[harmonic transition-state theory on optB88-vdW//rev-vdW-DF2] reaction Mo((CH3)3CN)2* → Mo(CH3C(CH2)(CH3)N)((CH3)3CN)* + H* on Mo(321) (remark: the same calculation in rev-vdW-DF2 missed its lab check on barriers): log10 of the forward rate constant in s⁻¹ (200 °C) = 8.3, log10 of the forward rate constant in s⁻¹ (300 °C) = 9.1, log10 of the forward rate constant in s⁻¹ (400 °C) = 9.7, log10 of the backward rate constant in s⁻¹ (300 °C, per site at unit coverages) = -0.3
[harmonic transition-state theory on rev-vdW-DF2] surface reaction RuO3_ads → RuO2_ads + O_ads on single-crystal Ru(0001) (remark: this method missed its lab check on barriers; the saddle has no imaginary mode on a rigid slab): log10 of the forward rate constant in s⁻¹ (200 °C) = 9.2, log10 of the forward rate constant in s⁻¹ (300 °C) = 9.8, log10 of the forward rate constant in s⁻¹ (400 °C) = 10.3, log10 of the backward rate constant in s⁻¹ (300 °C, per site at unit coverages) = 3.5, log10 of the reaction probability per collision from the gas (300 °C) = 0.0
[harmonic transition-state theory on r²SCAN+rVV10//rev-vdW-DF2] surface reaction Rh(CH2CHCH2)2_ads → Rh(CH2CHCH2)(CH2CHCH)_ads + H_ads on single-crystal Rh(211) (remark: the same calculation in rev-vdW-DF2 missed its lab check on barriers; the slab's lower magnetic state isn't used): log10 of the forward rate constant in s⁻¹ (200 °C) = 8.0, log10 of the forward rate constant in s⁻¹ (300 °C) = 9.0, log10 of the forward rate constant in s⁻¹ (400 °C) = 9.7, log10 of the backward rate constant in s⁻¹ (300 °C, per site at unit coverages) = 4.6